DFT results

With PBEsol, we obtain for Mg₂CdZn₅O₈ (No. 8) ((001) biaxial strain, ε = +0.5%) a hole mass (harmonic mean over directions) of 0.665 m_e, an energy relative to the unstrained cell of 0.251 meV/atom and a mean in-plane stress, positive in tension of 0.769 GPa.

With r2SCAN, we obtain for Cu₂PbO₂ (No. 15) ((010) biaxial strain, ε = -1.5%) (remark: doubtful) a hole mass (harmonic mean over directions) of 1.332 m_e.

Calculations on Ca2HfZrO6 (P4/mmm) with PBEsol (remark: doubtful) yield a hole mass (harmonic mean over directions) of 1.267 m_e.

Calculations on YBiAl₂O₆ (No. 121) with r2SCAN (remark: doubtful) yield a hole mass (harmonic mean over directions) of 1.605 m_e.